At the DFT (r2SCAN) level, an O atom (bonded to 2 In, 1 Ga and 1 Zn; 2.95 Å from the defect) at an O vacancy (charge 0; the missing O was bonded to 2 In and 2 Ga; nearest metals In at 1.6 Å, Ga at 2.0 Å, Ga at 2.4 Å, In at 2.6 Å and Zn at 2.9 Å) in amorphous form of InGaZnO4 (remark: such values missed their lab check; a learned potential made the glass) shows a quadrupole coupling C_Q of ¹⁷O of 1.89 MHz and a field-gradient asymmetry η of 0.56.